Relaxed structures from a DFT study of the ligand transfer F* + Sn(acac)2 → acac* + SnF(acac), which hands acac to a top Y atom (originally bonded to 8 F) on YF3(010)

They can include metastable forms and reference structures, such as a clean host or a free molecule. Learned potentials proposed many of the starting structures, and made any amorphous part.

A slab (C10F108H14O4SnY36), relaxed in r2SCAN+rVV10 with the first 36 atoms held:
173
Lattice="13.0249 0 0 4.3416 12.7437 0 0 0 30" pbc="T T F"
F 1.567 1.014 6
F 5.909 1.014 6
F 10.25 1.014 6
F 4.946 4.2 6
F 9.287 4.2 6
F 13.629 4.2 6
F 5.909 7.386 6
F 10.25 7.386 6
F 14.592 7.386 6
F 4.946 10.572 6
F 9.287 10.572 6
F 13.629 10.572 6
F 3.89 0.137 7.216
F 8.231 0.137 7.216
F 12.573 0.137 7.216
F 2.623 3.323 7.216
F 6.965 3.323 7.216
F 11.306 3.323 7.216
F 3.889 6.509 7.216
F 8.231 6.509 7.216
F 12.573 6.509 7.216
F 6.965 9.695 7.216
F 11.306 9.695 7.216
F 15.648 9.695 7.216
Y 4.694 2.387 7.258
Y 9.035 2.386 7.258
Y 13.377 2.387 7.258
Y 6.161 5.572 7.258
Y 10.502 5.572 7.258
Y 14.844 5.572 7.258
Y 4.694 8.758 7.258
Y 9.035 8.758 7.258
Y 13.377 8.758 7.258
Y 6.161 11.944 7.258
Y 10.502 11.944 7.258
Y 14.844 11.944 7.258
F 1.613 1.058 8.575
F 5.962 1.056 8.568
F 10.306 1.059 8.573
F 4.898 4.239 8.566
F 9.238 4.245 8.571
F 13.574 4.244 8.582
F 5.957 7.429 8.568
F 10.302 7.424 8.58
F 14.644 7.436 8.567
F 4.895 10.615 8.571
F 9.231 10.619 8.567
F 13.579 10.605 8.577
F 3.814 2.136 9.385
F 8.163 2.143 9.382
F 12.507 2.146 9.408
F 2.704 5.337 9.37
F 7.036 5.326 9.382
F 11.371 5.325 9.422
F 3.819 8.518 9.386
F 8.152 8.518 9.376
F 12.508 8.5 9.414
F 7.027 11.71 9.392
F 11.379 11.687 9.386
F 15.72 11.7 9.389
Y 2.438 0.846 10.702
Y 6.81 0.822 10.666
Y 11.153 0.839 10.689
F 6.137 3.04 10.682
F 10.475 3.049 10.694
F 1.796 3.058 10.69
Y 4.061 4.012 10.658
Y 8.402 4.026 10.684
Y 12.726 4.013 10.732
F 4.718 6.237 10.676
F 9.052 6.239 10.692
F 13.411 6.229 10.701
Y 6.802 7.203 10.67
Y 11.14 7.191 10.725
Y 15.478 7.219 10.665
F 6.134 9.422 10.687
F 10.474 9.409 10.686
F 14.819 9.42 10.689
Y 4.05 10.393 10.68
Y 8.388 10.396 10.666
Y 12.733 10.372 10.701
F 4.708 12.607 10.691
F 9.062 12.601 10.682
F 13.404 12.589 10.687
F 8.176 2.129 11.946
F 2.685 5.326 11.911
F 8.174 8.503 11.946
F 3.823 2.14 11.968
F 12.482 2.142 12.018
F 7.01 5.32 11.957
F 11.4 5.344 12.042
F 3.821 8.511 11.975
F 12.485 8.51 12.027
F 7.024 11.704 11.969
F 11.372 11.685 11.967
F 15.709 11.688 11.975
F 10.299 1.033 12.796
F 1.585 1.073 12.825
F 5.974 1.056 12.775
F 4.849 4.265 12.789
F 9.212 4.27 12.794
F 5.989 7.439 12.786
F 14.627 7.433 12.812
F 4.871 10.632 12.797
F 9.23 10.603 12.771
F 13.574 10.577 12.839
F 13.578 4.224 12.852
F 10.307 7.414 12.86
Y 1.947 5.552 13.999
F 3.916 0.131 14.092
F 8.2 0.102 14.122
Y 4.699 2.38 14.089
Y 9.002 2.371 14.054
F 6.902 3.276 14.067
F 11.213 3.338 14.12
Y 6.175 5.562 14.082
F 3.955 6.514 14.098
F 8.211 6.501 14.149
Y 4.719 8.771 14.096
Y 8.988 8.75 14.074
F 6.933 9.686 14.106
Y 10.476 11.945 14.073
Y 14.856 11.931 14.092
Y 6.167 11.961 14.094
F 12.571 0.124 14.212
F 2.659 3.312 14.155
Y 13.353 8.738 14.202
F 11.307 9.736 14.212
F 15.663 9.661 14.181
Y 13.324 2.393 14.28
Y 10.486 5.564 14.257
F 12.534 6.573 14.305
F 9.058 4.165 15.318
F 9.195 10.589 15.333
F 1.681 0.977 15.376
F 5.897 0.997 15.374
F 10.152 0.976 15.369
F 4.968 4.207 15.37
F 13.812 4.367 15.374
F 14.684 7.306 15.384
F 5.92 7.381 15.369
F 10.095 7.478 15.443
F 4.971 10.572 15.383
F 13.713 10.584 15.421
O 12.437 2.417 16.368
O 11.352 5.139 16.526
H 10.662 10.062 16.742
H 12.321 10.624 16.945
O 12.495 8.053 17.014
C 11.68 2.246 17.336
H 8.646 5.301 17.3
Sn 13.228 5.985 17.313
C 10.605 4.535 17.44
H 12.351 0.226 17.508
C 11.485 10.146 17.456
C 10.8 3.245 17.869
C 11.869 8.771 17.881
H 10.646 0.486 17.965
C 11.656 0.898 18.006
C 9.484 5.351 18
H 9.773 6.399 18.074
H 11.149 10.75 18.295
H 10.15 2.91 18.668
H 9.148 4.974 18.965
H 11.927 0.996 19.06
O 12.213 6.117 19.245
C 11.506 8.381 19.179
C 11.674 7.138 19.788
H 11.011 9.138 19.769
H 10.465 6.108 21.194
C 11.186 6.929 21.19
H 10.727 7.819 21.613
H 12.024 6.615 21.815

A slab (C10F108H14O4SnY36), relaxed in r2SCAN+rVV10 with the first 36 atoms held:
173
Lattice="13.0249 0 0 4.3416 12.7437 0 0 0 30" pbc="T T F"
F 1.567 1.014 6
F 5.909 1.014 6
F 10.25 1.014 6
F 4.946 4.2 6
F 9.287 4.2 6
F 13.629 4.2 6
F 5.909 7.386 6
F 10.25 7.386 6
F 14.592 7.386 6
F 4.946 10.572 6
F 9.287 10.572 6
F 13.629 10.572 6
F 3.89 0.137 7.216
F 8.231 0.137 7.216
F 12.573 0.137 7.216
F 2.623 3.323 7.216
F 6.965 3.323 7.216
F 11.306 3.323 7.216
F 3.889 6.509 7.216
F 8.231 6.509 7.216
F 12.573 6.509 7.216
F 6.965 9.695 7.216
F 11.306 9.695 7.216
F 15.648 9.695 7.216
Y 4.694 2.387 7.258
Y 9.035 2.386 7.258
Y 13.377 2.387 7.258
Y 6.161 5.572 7.258
Y 10.502 5.572 7.258
Y 14.844 5.572 7.258
Y 4.694 8.758 7.258
Y 9.035 8.758 7.258
Y 13.377 8.758 7.258
Y 6.161 11.944 7.258
Y 10.502 11.944 7.258
Y 14.844 11.944 7.258
F 1.616 1.059 8.575
F 5.958 1.058 8.567
F 10.307 1.06 8.572
F 4.899 4.239 8.57
F 9.236 4.247 8.57
F 13.579 4.24 8.583
F 5.96 7.429 8.571
F 10.299 7.421 8.579
F 14.648 7.434 8.566
F 4.894 10.616 8.571
F 9.228 10.62 8.567
F 13.579 10.609 8.57
F 3.813 2.142 9.395
F 8.156 2.146 9.378
F 12.513 2.144 9.414
F 2.706 5.332 9.375
F 7.033 5.327 9.39
F 11.376 5.319 9.415
F 3.828 8.518 9.384
F 8.154 8.519 9.381
F 12.504 8.498 9.395
F 7.021 11.71 9.399
F 11.374 11.69 9.376
F 15.723 11.702 9.39
Y 2.438 0.85 10.705
Y 6.801 0.822 10.663
Y 11.152 0.838 10.69
F 6.131 3.043 10.694
F 10.478 3.041 10.682
F 1.793 3.056 10.703
Y 4.058 4.018 10.674
Y 8.406 4.024 10.683
Y 12.733 4.01 10.738
F 4.718 6.237 10.685
F 9.053 6.238 10.685
F 13.416 6.222 10.699
Y 2.467 7.214 10.658
Y 6.808 7.207 10.679
Y 11.141 7.18 10.718
F 6.141 9.428 10.691
F 10.472 9.407 10.685
F 14.827 9.421 10.674
Y 4.053 10.395 10.682
Y 8.389 10.398 10.671
Y 12.729 10.374 10.675
F 4.715 12.611 10.699
F 9.053 12.606 10.67
F 13.404 12.589 10.674
F 8.172 2.119 11.934
F 2.667 5.326 11.935
F 11.368 11.679 11.949
F 3.81 2.149 11.986
F 12.482 2.142 12.034
F 7.031 5.325 11.972
F 11.404 5.322 12.026
F 3.836 8.516 11.971
F 8.177 8.513 11.96
F 12.503 8.503 11.981
F 7.032 11.723 11.984
F 15.724 11.695 11.982
F 5.943 1.031 12.762
F 10.297 1.038 12.785
F 9.251 4.249 12.78
F 4.842 4.286 12.804
F 5.987 7.436 12.797
F 10.314 7.402 12.841
F 14.665 7.457 12.776
F 4.888 10.628 12.803
F 9.217 10.63 12.782
F 13.581 10.587 12.789
F 1.582 1.075 12.859
F 13.57 4.199 12.898
Y 8.977 2.365 14.039
F 6.878 3.258 13.992
Y 14.919 5.601 14.033
F 8.227 0.087 14.08
Y 4.704 2.395 14.092
Y 6.204 5.564 14.097
F 3.933 6.516 14.122
Y 13.371 8.741 14.111
Y 4.713 8.762 14.104
Y 9.038 8.765 14.086
F 6.96 9.695 14.139
F 11.31 9.713 14.134
Y 6.172 11.942 14.105
Y 10.504 11.936 14.078
Y 14.825 11.928 14.088
F 3.906 0.148 14.177
F 12.539 0.147 14.238
F 2.645 3.32 14.199
F 11.229 3.296 14.204
F 8.234 6.544 14.175
F 12.581 6.548 14.173
F 15.663 9.699 14.159
Y 13.324 2.372 14.287
Y 10.507 5.559 14.273
F 5.995 1.017 15.33
F 10.15 0.99 15.347
F 8.933 4.18 15.252
F 1.612 0.946 15.419
F 5.031 4.203 15.391
F 13.781 4.361 15.431
F 5.915 7.379 15.376
F 14.646 7.378 15.35
F 10.207 7.486 15.412
F 4.966 10.569 15.386
F 9.283 10.588 15.362
F 13.632 10.558 15.38
H 3.718 1.106 16.55
O 11.144 4.969 16.471
O 12.582 2.577 16.727
H 12.022 0.163 17.073
H 4.67 2.492 17.139
H 9.031 6.084 17.238
C 10.371 4.42 17.314
C 4.01 1.676 17.437
C 11.524 2.203 17.388
O 2.303 3.269 17.441
Sn 13.507 4.358 17.737
C 11.484 0.769 17.801
C 10.536 3.093 17.787
H 10.469 0.402 17.934
C 9.237 5.227 17.875
C 2.763 2.237 18.038
H 8.34 4.623 18.009
H 4.541 0.995 18.099
H 9.768 2.712 18.447
H 12.022 0.677 18.75
H 9.539 5.599 18.86
C 2.206 1.615 19.159
H 2.726 0.75 19.545
O 13.361 3.032 19.52
C 1.066 2.041 19.847
H 12.605 1.131 21.078
C 0.654 1.324 21.101
H 1.197 0.393 21.25
H 0.837 1.982 21.954

A slab (C5F107H7O2Y36), relaxed in r2SCAN+rVV10 with the first 36 atoms held:
157
Lattice="13.0249 0 0 4.3416 12.7437 0 0 0 30" pbc="T T F"
F 1.567 1.014 6
F 5.909 1.014 6
F 10.25 1.014 6
F 4.946 4.2 6
F 9.287 4.2 6
F 13.629 4.2 6
F 5.909 7.386 6
F 10.25 7.386 6
F 14.592 7.386 6
F 4.946 10.572 6
F 9.287 10.572 6
F 13.629 10.572 6
F 3.89 0.137 7.216
F 8.231 0.137 7.216
F 12.573 0.137 7.216
F 2.623 3.323 7.216
F 6.965 3.323 7.216
F 11.306 3.323 7.216
F 3.889 6.509 7.216
F 8.231 6.509 7.216
F 12.573 6.509 7.216
F 6.965 9.695 7.216
F 11.306 9.695 7.216
F 15.648 9.695 7.216
Y 4.694 2.387 7.258
Y 9.035 2.386 7.258
Y 13.377 2.387 7.258
Y 6.161 5.572 7.258
Y 10.502 5.572 7.258
Y 14.844 5.572 7.258
Y 4.694 8.758 7.258
Y 9.035 8.758 7.258
Y 13.377 8.758 7.258
Y 6.161 11.944 7.258
Y 10.502 11.944 7.258
Y 14.844 11.944 7.258
F 1.618 1.059 8.572
F 5.96 1.06 8.57
F 10.305 1.057 8.57
F 4.895 4.243 8.571
F 9.238 4.244 8.575
F 13.58 4.242 8.579
F 5.959 7.426 8.573
F 10.3 7.424 8.578
F 14.645 7.429 8.571
F 4.894 10.616 8.57
F 9.233 10.616 8.569
F 13.577 10.612 8.571
F 3.811 2.148 9.387
F 8.163 2.146 9.389
F 12.506 2.146 9.397
F 2.698 5.329 9.387
F 7.034 5.324 9.397
F 11.38 5.325 9.4
F 3.824 8.515 9.386
F 8.156 8.515 9.384
F 12.502 8.504 9.395
F 7.03 11.702 9.389
F 11.375 11.695 9.383
F 15.721 11.699 9.387
Y 2.461 0.836 10.683
Y 6.808 0.829 10.674
Y 11.145 0.828 10.68
F 6.136 3.047 10.694
F 10.483 3.04 10.688
F 1.787 3.051 10.712
Y 4.053 4.021 10.681
Y 8.409 4.022 10.7
Y 12.727 4.025 10.703
F 4.715 6.235 10.693
F 9.055 6.236 10.684
F 13.412 6.226 10.703
Y 2.466 7.211 10.676
Y 6.807 7.202 10.682
Y 11.14 7.189 10.715
F 6.139 9.42 10.685
F 10.475 9.413 10.691
F 14.826 9.419 10.679
Y 4.055 10.392 10.682
Y 8.392 10.392 10.674
Y 12.731 10.381 10.68
F 4.719 12.608 10.686
F 9.057 12.606 10.672
F 13.405 12.596 10.674
F 3.832 2.138 11.963
F 8.172 2.128 11.964
F 12.507 2.139 11.983
F 2.662 5.322 11.965
F 7.045 5.331 11.987
F 11.384 5.313 11.997
F 3.84 8.516 11.971
F 8.168 8.514 11.965
F 12.51 8.51 11.977
F 7.031 11.704 11.974
F 11.379 11.695 11.965
F 15.723 11.691 11.976
F 5.961 1.041 12.782
F 10.308 1.035 12.793
F 1.617 1.051 12.81
F 9.25 4.239 12.816
F 4.877 4.275 12.792
F 5.976 7.426 12.806
F 10.307 7.411 12.824
F 14.685 7.462 12.797
F 4.894 10.62 12.802
F 9.223 10.637 12.784
F 13.584 10.603 12.794
F 13.542 4.23 12.899
F 8.228 0.115 14.142
Y 13.348 2.346 14.109
Y 4.711 2.393 14.08
Y 9.021 2.367 14.093
F 2.651 3.314 14.104
F 6.914 3.287 14.082
Y 6.188 5.566 14.112
Y 14.863 5.594 14.081
F 3.89 6.507 14.144
F 12.617 6.547 14.084
Y 13.368 8.749 14.108
Y 4.698 8.756 14.107
Y 9.037 8.772 14.085
F 6.955 9.695 14.145
F 11.315 9.734 14.126
Y 6.171 11.933 14.108
Y 10.503 11.944 14.1
Y 14.839 11.928 14.108
F 12.573 0.131 14.156
F 3.878 0.154 14.157
F 11.281 3.248 14.189
F 8.232 6.523 14.204
F 15.658 9.691 14.165
Y 10.51 5.569 14.257
F 1.546 1.006 15.398
F 5.909 1.017 15.365
F 10.232 0.979 15.376
F 9.104 4.135 15.35
F 4.962 4.203 15.382
F 5.888 7.375 15.382
F 14.6 7.368 15.385
F 10.239 7.526 15.381
F 4.955 10.571 15.378
F 9.277 10.589 15.36
F 13.633 10.555 15.379
O 13.792 4.14 15.606
O 11.418 5.225 16.245
H 3.082 4.115 16.927
C 13.969 4.103 16.906
H 2.352 2.524 17.033
C 2.255 3.557 17.377
C 11.768 5.097 17.433
C 13.021 4.534 17.804
H 9.844 5.135 18.318
H 10.707 6.659 18.384
H 2.348 3.589 18.459
C 10.825 5.578 18.495
H 13.254 4.462 18.857
H 11.164 5.351 19.503

A slab (C10F108H14O4SnY36), relaxed in r2SCAN+rVV10 with the first 36 atoms held:
173
Lattice="13.0249 0 0 4.3416 12.7437 0 0 0 30" pbc="T T F"
F 1.567 1.014 6
F 5.909 1.014 6
F 10.25 1.014 6
F 4.946 4.2 6
F 9.287 4.2 6
F 13.629 4.2 6
F 5.909 7.386 6
F 10.25 7.386 6
F 14.592 7.386 6
F 4.946 10.572 6
F 9.287 10.572 6
F 13.629 10.572 6
F 3.89 0.137 7.216
F 8.231 0.137 7.216
F 12.573 0.137 7.216
F 2.623 3.323 7.216
F 6.965 3.323 7.216
F 11.306 3.323 7.216
F 3.889 6.509 7.216
F 8.231 6.509 7.216
F 12.573 6.509 7.216
F 6.965 9.695 7.216
F 11.306 9.695 7.216
F 15.648 9.695 7.216
Y 4.694 2.387 7.258
Y 9.035 2.386 7.258
Y 13.377 2.387 7.258
Y 6.161 5.572 7.258
Y 10.502 5.572 7.258
Y 14.844 5.572 7.258
Y 4.694 8.758 7.258
Y 9.035 8.758 7.258
Y 13.377 8.758 7.258
Y 6.161 11.944 7.258
Y 10.502 11.944 7.258
Y 14.844 11.944 7.258
F 1.618 1.057 8.57
F 5.963 1.055 8.567
F 10.304 1.056 8.568
F 4.896 4.247 8.57
F 9.238 4.245 8.574
F 13.573 4.247 8.572
F 5.957 7.428 8.572
F 10.297 7.427 8.585
F 14.641 7.432 8.574
F 4.897 10.61 8.572
F 9.234 10.615 8.569
F 13.58 10.606 8.578
F 3.819 2.143 9.38
F 8.166 2.142 9.384
F 12.506 2.143 9.387
F 2.693 5.334 9.387
F 7.044 5.331 9.39
F 11.37 5.336 9.406
F 3.82 8.513 9.396
F 8.151 8.516 9.383
F 12.496 8.506 9.411
F 7.028 11.701 9.384
F 11.378 11.686 9.389
F 15.725 11.697 9.381
Y 2.459 0.84 10.679
Y 6.808 0.825 10.666
Y 11.15 0.832 10.67
F 1.792 3.049 10.683
F 6.14 3.044 10.679
F 10.482 3.043 10.678
Y 4.051 4.021 10.676
Y 8.404 4.019 10.694
Y 12.723 4.024 10.692
F 4.717 6.238 10.69
F 9.06 6.243 10.717
F 13.4 6.231 10.698
Y 6.802 7.2 10.681
Y 11.139 7.198 10.734
Y 15.474 7.21 10.693
F 6.14 9.419 10.697
F 10.465 9.407 10.709
F 14.823 9.422 10.689
Y 4.054 10.387 10.679
Y 8.385 10.394 10.667
Y 12.739 10.371 10.708
F 4.714 12.603 10.684
F 9.055 12.601 10.671
F 13.408 12.588 10.684
F 3.832 2.138 11.954
F 8.17 2.122 11.952
F 12.504 2.135 11.971
F 2.681 5.326 11.963
F 7.026 5.323 11.968
F 11.375 5.326 12.004
F 3.818 8.521 11.989
F 8.193 8.501 11.958
F 12.493 8.503 12.008
F 7.012 11.7 11.965
F 11.373 11.691 11.966
F 15.708 11.684 11.959
F 5.957 1.048 12.771
F 10.31 1.045 12.78
F 1.619 1.062 12.796
F 9.242 4.224 12.805
F 13.563 4.231 12.809
F 4.879 4.262 12.784
F 5.976 7.448 12.8
F 14.66 7.445 12.812
F 4.869 10.619 12.814
F 9.196 10.645 12.78
F 13.568 10.58 12.851
F 10.352 7.423 12.956
F 8.211 0.143 14.118
F 12.582 0.127 14.146
F 3.882 0.154 14.136
Y 4.709 2.393 14.085
Y 9.006 2.361 14.083
Y 13.373 2.386 14.111
F 2.665 3.301 14.094
F 6.911 3.283 14.072
Y 6.177 5.567 14.092
Y 14.87 5.554 14.09
F 3.942 6.492 14.132
F 8.216 6.511 14.116
F 12.625 6.509 14.141
Y 4.675 8.753 14.111
Y 8.996 8.788 14.072
F 6.95 9.699 14.127
F 11.257 9.733 14.135
Y 14.865 11.95 14.07
Y 6.161 11.953 14.098
Y 10.491 11.955 14.077
F 11.272 3.252 14.16
Y 10.526 5.517 14.24
Y 13.342 8.702 14.214
F 15.638 9.717 14.237
F 9.088 4.135 15.344
F 1.557 1.005 15.381
F 5.908 1.007 15.366
F 10.224 0.978 15.371
F 13.772 4.133 15.38
F 4.969 4.204 15.376
F 14.748 7.332 15.358
F 5.929 7.397 15.384
F 4.983 10.567 15.392
F 9.249 10.616 15.359
F 13.602 10.715 15.419
O 9.93 7.415 15.695
O 11.397 5.149 16.253
F 12.504 8.563 16.303
H 3.687 7.635 16.788
C 9.661 7.349 16.962
H 7.791 8.367 16.997
H 4.182 9.282 17.271
H 9.184 9.407 17.279
C 10.977 5.304 17.423
C 8.765 8.422 17.499
C 3.728 8.353 17.615
O 14.801 9.664 17.625
Sn 12.735 10.16 17.597
C 10.121 6.357 17.812
H 11.085 3.3 18.073
C 15.347 8.593 18.067
C 11.419 4.279 18.426
H 12.511 4.251 18.448
H 4.34 7.897 18.392
H 8.605 8.325 18.57
H 9.808 6.408 18.845
C 14.739 7.66 18.912
H 15.336 6.811 19.212
O 12.614 8.689 19.17
H 11.028 4.454 19.426
C 13.456 7.766 19.447
H 11.98 6.454 20.221
H 13.649 5.911 20.546
C 12.991 6.773 20.469
H 12.942 7.271 21.44

A slab (C10F108H14O4SnY36), relaxed in r2SCAN+rVV10 with the first 36 atoms held:
173
Lattice="13.0249 0 0 4.3416 12.7437 0 0 0 30" pbc="T T F"
F 1.567 1.014 6
F 5.909 1.014 6
F 10.25 1.014 6
F 4.946 4.2 6
F 9.287 4.2 6
F 13.629 4.2 6
F 5.909 7.386 6
F 10.25 7.386 6
F 14.592 7.386 6
F 4.946 10.572 6
F 9.287 10.572 6
F 13.629 10.572 6
F 3.89 0.137 7.216
F 8.231 0.137 7.216
F 12.573 0.137 7.216
F 2.623 3.323 7.216
F 6.965 3.323 7.216
F 11.306 3.323 7.216
F 3.889 6.509 7.216
F 8.231 6.509 7.216
F 12.573 6.509 7.216
F 6.965 9.695 7.216
F 11.306 9.695 7.216
F 15.648 9.695 7.216
Y 4.694 2.387 7.258
Y 9.035 2.386 7.258
Y 13.377 2.387 7.258
Y 6.161 5.572 7.258
Y 10.502 5.572 7.258
Y 14.844 5.572 7.258
Y 4.694 8.758 7.258
Y 9.035 8.758 7.258
Y 13.377 8.758 7.258
Y 6.161 11.944 7.258
Y 10.502 11.944 7.258
Y 14.844 11.944 7.258
F 1.62 1.057 8.569
F 5.964 1.057 8.566
F 10.304 1.057 8.568
F 4.896 4.247 8.57
F 9.239 4.246 8.574
F 13.573 4.248 8.572
F 5.957 7.427 8.573
F 10.297 7.425 8.585
F 14.642 7.432 8.573
F 4.897 10.611 8.572
F 9.234 10.614 8.57
F 13.578 10.608 8.574
F 3.82 2.143 9.381
F 8.167 2.146 9.384
F 12.506 2.144 9.386
F 2.693 5.334 9.39
F 7.046 5.332 9.393
F 11.371 5.335 9.411
F 3.819 8.513 9.394
F 8.152 8.513 9.383
F 12.496 8.504 9.407
F 7.03 11.699 9.384
F 11.374 11.689 9.385
F 15.722 11.696 9.381
Y 2.462 0.836 10.677
Y 6.806 0.828 10.666
Y 11.147 0.83 10.67
F 1.793 3.047 10.682
F 6.138 3.046 10.679
F 10.485 3.048 10.681
Y 4.052 4.021 10.677
Y 8.408 4.024 10.695
Y 12.729 4.025 10.691
F 4.718 6.235 10.692
F 9.067 6.242 10.717
F 13.402 6.235 10.695
Y 6.802 7.201 10.683
Y 11.138 7.196 10.733
Y 15.474 7.209 10.695
F 6.145 9.418 10.697
F 10.468 9.405 10.704
F 14.818 9.419 10.69
Y 4.053 10.389 10.681
Y 8.388 10.392 10.67
Y 12.733 10.377 10.693
F 4.718 12.603 10.681
F 9.055 12.602 10.669
F 13.401 12.595 10.676
F 3.829 2.137 11.958
F 8.168 2.131 11.95
F 12.507 2.134 11.967
F 2.678 5.323 11.969
F 7.034 5.327 11.976
F 11.399 5.333 12.018
F 3.824 8.513 11.978
F 8.205 8.492 11.959
F 12.489 8.509 12.002
F 7.023 11.7 11.969
F 11.365 11.691 11.962
F 15.712 11.691 11.959
F 5.959 1.045 12.774
F 1.621 1.055 12.796
F 10.307 1.051 12.774
F 9.255 4.241 12.806
F 13.579 4.228 12.808
F 4.886 4.254 12.782
F 5.984 7.449 12.802
F 14.654 7.441 12.823
F 4.885 10.616 12.803
F 9.207 10.634 12.78
F 13.553 10.607 12.816
F 10.371 7.41 12.975
F 8.213 0.141 14.122
F 12.581 0.126 14.15
F 3.879 0.157 14.139
Y 4.711 2.391 14.084
Y 9.004 2.365 14.071
Y 13.364 2.37 14.093
F 2.668 3.316 14.111
F 6.911 3.28 14.073
Y 6.174 5.568 14.1
Y 14.882 5.55 14.098
F 3.949 6.46 14.096
Y 4.673 8.75 14.102
Y 8.998 8.778 14.079
F 6.95 9.69 14.129
Y 6.161 11.944 14.102
Y 14.847 11.949 14.084
Y 10.493 11.951 14.086
F 11.277 3.259 14.15
F 8.206 6.536 14.153
F 12.685 6.495 14.197
Y 13.324 8.759 14.177
F 11.257 9.721 14.156
F 15.664 9.739 14.162
Y 10.567 5.506 14.262
F 9.08 4.141 15.332
F 14.897 7.455 15.339
F 9.232 10.62 15.345
F 1.555 1.012 15.382
F 5.906 1.006 15.368
F 10.226 1.008 15.363
F 13.739 4.125 15.362
F 4.973 4.194 15.383
F 5.887 7.392 15.393
F 4.976 10.556 15.387
F 13.667 10.652 15.385
O 9.996 7.405 15.691
O 11.358 5.068 16.319
F 12.736 8.341 16.32
C 9.634 7.317 16.934
H 7.858 8.504 16.888
H 9.322 9.389 17.323
C 10.728 5.143 17.402
H 1.273 3.515 17.455
Sn 14.413 8.28 17.539
C 8.796 8.442 17.456
O 14.617 6.148 17.623
C 9.929 6.25 17.765
H 10.047 3.236 17.934
H 11.762 3.476 18.248
H 2.777 3.951 18.238
C 10.785 3.951 18.312
C 1.693 3.931 18.373
C 14.213 5.33 18.522
H 8.539 8.309 18.504
H 9.491 6.257 18.753
O 12.963 7.949 19.116
H 1.434 3.3 19.22
H 10.538 4.189 19.345
C 13.347 5.648 19.572
C 12.737 6.888 19.785
H 13.079 4.845 20.244
H 10.871 7.575 20.525
C 11.745 7.041 20.899
H 11.447 6.087 21.329
H 12.187 7.661 21.682

A slab (C5F107H7O2Y36), relaxed in r2SCAN+rVV10 with the first 36 atoms held:
157
Lattice="13.0249 0 0 4.3416 12.7437 0 0 0 30" pbc="T T F"
F 1.567 1.014 6
F 5.909 1.014 6
F 10.25 1.014 6
F 4.946 4.2 6
F 9.287 4.2 6
F 13.629 4.2 6
F 5.909 7.386 6
F 10.25 7.386 6
F 14.592 7.386 6
F 4.946 10.572 6
F 9.287 10.572 6
F 13.629 10.572 6
F 3.89 0.137 7.216
F 8.231 0.137 7.216
F 12.573 0.137 7.216
F 2.623 3.323 7.216
F 6.965 3.323 7.216
F 11.306 3.323 7.216
F 3.889 6.509 7.216
F 8.231 6.509 7.216
F 12.573 6.509 7.216
F 6.965 9.695 7.216
F 11.306 9.695 7.216
F 15.648 9.695 7.216
Y 4.694 2.387 7.258
Y 9.035 2.386 7.258
Y 13.377 2.387 7.258
Y 6.161 5.572 7.258
Y 10.502 5.572 7.258
Y 14.844 5.572 7.258
Y 4.694 8.758 7.258
Y 9.035 8.758 7.258
Y 13.377 8.758 7.258
Y 6.161 11.944 7.258
Y 10.502 11.944 7.258
Y 14.844 11.944 7.258
F 1.619 1.058 8.57
F 5.963 1.057 8.568
F 10.305 1.057 8.57
F 4.897 4.245 8.572
F 9.239 4.245 8.575
F 13.574 4.246 8.574
F 5.958 7.426 8.571
F 10.297 7.425 8.583
F 14.644 7.431 8.571
F 4.895 10.614 8.571
F 9.233 10.615 8.569
F 13.578 10.61 8.571
F 3.817 2.143 9.383
F 8.164 2.145 9.387
F 12.507 2.144 9.394
F 2.694 5.328 9.387
F 7.044 5.328 9.393
F 11.373 5.335 9.406
F 3.822 8.515 9.389
F 8.153 8.514 9.383
F 12.496 8.505 9.4
F 7.029 11.701 9.386
F 11.374 11.692 9.384
F 15.719 11.698 9.388
Y 2.46 0.837 10.682
Y 6.807 0.829 10.672
Y 11.148 0.832 10.683
F 6.139 3.045 10.686
F 10.482 3.044 10.684
F 1.794 3.05 10.694
Y 4.05 4.018 10.682
Y 8.407 4.019 10.699
Y 12.727 4.026 10.697
F 4.719 6.234 10.684
F 9.061 6.242 10.71
F 13.404 6.236 10.696
Y 2.462 7.205 10.68
Y 6.802 7.198 10.679
Y 11.136 7.195 10.727
F 6.141 9.419 10.691
F 10.467 9.406 10.697
F 14.822 9.418 10.685
Y 4.052 10.391 10.682
Y 8.387 10.393 10.669
Y 12.735 10.383 10.679
F 4.718 12.605 10.684
F 9.06 12.599 10.671
F 13.403 12.597 10.675
F 3.836 2.132 11.959
F 8.17 2.125 11.961
F 12.503 2.144 11.983
F 2.684 5.331 11.971
F 7.036 5.325 11.978
F 11.379 5.33 12.004
F 3.833 8.513 11.973
F 8.183 8.5 11.959
F 12.497 8.518 11.987
F 7.029 11.701 11.972
F 11.376 11.687 11.967
F 15.719 11.693 11.975
F 5.964 1.04 12.781
F 10.305 1.04 12.794
F 1.614 1.059 12.797
F 9.249 4.227 12.812
F 4.883 4.262 12.788
F 13.562 4.251 12.821
F 5.975 7.432 12.801
F 14.669 7.447 12.794
F 4.887 10.619 12.801
F 9.228 10.624 12.78
F 13.574 10.612 12.799
F 10.336 7.421 12.936
F 3.883 0.148 14.139
F 8.227 0.115 14.138
Y 4.706 2.387 14.089
Y 9.013 2.365 14.094
Y 13.38 2.392 14.118
F 2.66 3.309 14.09
F 6.917 3.282 14.085
Y 6.175 5.562 14.104
Y 14.86 5.576 14.105
F 12.598 6.562 14.135
Y 4.691 8.755 14.103
Y 8.99 8.778 14.074
Y 13.388 8.755 14.107
F 6.95 9.698 14.13
Y 10.504 11.944 14.09
Y 14.845 11.939 14.109
Y 6.154 11.955 14.103
F 12.575 0.13 14.162
F 11.284 3.268 14.175
F 3.908 6.51 14.151
F 8.219 6.517 14.155
F 11.293 9.681 14.193
F 15.657 9.701 14.154
Y 10.532 5.522 14.25
F 9.252 10.612 15.344
F 1.566 1.013 15.378
F 5.913 1.001 15.362
F 10.224 0.987 15.378
F 9.107 4.145 15.35
F 4.963 4.199 15.372
F 13.78 4.151 15.388
F 5.919 7.392 15.38
F 14.623 7.393 15.373
F 4.963 10.562 15.379
F 13.637 10.564 15.379
O 10.009 7.449 15.678
O 11.44 5.186 16.266
C 9.72 7.398 16.949
H 7.778 8.265 16.889
H 9.072 9.415 17.243
C 8.72 8.4 17.436
C 11.176 5.469 17.457
C 10.278 6.496 17.831
H 12.915 4.598 18.295
H 11.468 3.62 18.447
C 11.847 4.643 18.513
H 8.511 8.284 18.497
H 10.019 6.594 18.876
H 11.683 5.024 19.519
